Computed values

compound	functional	remark	binding energy per atom of the first monolayer against free atoms (positive if bound) [eV]
fully strained (unrelaxed in-plane) epitaxial Pt layer on Pd(110)	rev-vdW-DF2	the same calculation in r2SCAN+rVV10 missed its lab check on wetting; the program warned about an electronic state	5.71
coherent epitaxial Nb layer on clean TaC(100)	rev-vdW-DF2	the same calculation in r2SCAN+rVV10 missed its lab check on wetting; the program warned about an electronic state	6.85